Calculated properties

compound  symmetry  method  remark  formation energy from the elements [eV/atom]
Pt₈Ge₃Si₅  Pm, no. 6  PET-MAD-S 1.6 (machine-learned potential)  -  -0.6
VAuZn2  P4/mmm  PET-OMat-S (machine-learned potential)  -  -0.1
AuLiS₂  C2/c, no. 15  PBE+D4  doubtful: it relaxed to a cell whose proportions differ from the given one's by over 8%  -0.5
OsMnCrZr  I-4m2, no. 119  DFT (PBE)  -  0.1
GeSb₂S₄  I-4m2, no. 119  DFT (r2SCAN)  -  -0.1
HfSi₃C₄  P3m1, no. 156  DFT (PBE)  doubtful: it includes the strain energy of another functional's geometry  -0.1
NiFe  Fd-3m  RPBE  doubtful: it includes the strain energy of another functional's geometry  0.0
SnZn₄SeTe₄  P4mm, no. 99  MS2  doubtful: it includes the strain energy of another functional's geometry  0.0